Formula & Case & Method & Remark & Quadrupole coupling C_Q of ¹⁷O [MHz] \\
\hline
InGaZnO$_{4}$ in the amorphous phase & O atom (bonded to 2 Ga and 1 Zn; 3.28 Å from the defect) at an O vacancy (charge 0; the missing O was bonded to 1 In and 2 Ga; nearest metals Ga at 1.6 Å, Ga at 1.8 Å, In at 2.3 Å, Zn at 2.9 Å and Zn at 3.0 Å) & LAK on r2SCAN geometries & such values missed their lab check; a learned potential made the glass & 4.33 \\